Computed values

According to r2SCAN+rVV10, Cu₃Sn(021) deposited on Sb₂Se₃(100) (remark: this method failed a lab check: work of separation) has an interfacial work of separation of 0.66 J m⁻².
According to r2SCAN+rVV10, Pnma GeSe(100) on Pmc21 ScAlN2(100) [wurtzite (11-20)] has an interfacial work of separation of 1.31 J m⁻², a closest atomic contact across the interface of 1.91 Å and an interface dipole of 2.61 eV.